{"compound": "Si7Ge3Sn4", "space_group": "Imm2", "method": "r2SCAN meta-GGA", "volume [Å³ per atom]": 24.5}